hybrid DFT (HSE06) gives a film with its surfaces parallel to the (110) planes of Au4MnY (ca. 8 Å thick, outermost gold exchanged for palladium) a WF of 3.78 eV.
DFT (r2SCAN) gives the (11-20) face of CoNi3Ru2 (space group P3m1, No. 156) (5.2 Å slab) (remark: doubtful) a WF of 4.45 eV.
DFT-PBEsol predicts that a film with its surfaces parallel to the (001) planes of CrW (roughly 13 Å in thickness, a {110} face of the cubic parent, outermost chromium substituted with titanium) has a WF of 4.95 eV.
DFT-PBEsol predicts that the (001) face of Ga2IrSc (space group P21/m, No. 11) (14.4 Å slab) has a WF of 3.57 eV.
DFT (r2SCAN) predicts that the Te(Br) defect in a sheet of BrLuO (25% Te-doped) (remark: doubtful) has a WF of 5.99 eV.
HISS gives the (100) surface of ScNb2B4 (space group Immm) (7.8 Å film) a WF of 3.93 eV.
hybrid DFT (HSE06) gives the (100) surface of WPt5 (space group Cmmm) (3.9 Å film) a WF of 5.43 eV.
GAM predicts that the (010) surface of Sr2Pt2In (space group C2/c) (5.9 Å film) has a WF of 2.98 eV.
DFT (r2SCAN) predicts that the (100) face of Co3Mn4Rh (space group I4/mmm, No. 139) (10.1 Å slab) has a WF of 4.31 eV.
hybrid DFT (HSE06) gives the (10-10) surface of Y3PtAl3Ge2 (space group P-62m) (12.0 Å film) a WF of 3.03 eV.
HLE17 gives the (110) face of AlCNb (space group P4/nmm, No. 129) (4.4 Å slab) a WF of 4.32 eV.
DFT (r2SCAN) gives a film with its surfaces parallel to the (010) planes of CoFeSi (~7 Å thick) (remark: doubtful) a WF of 4.67 eV.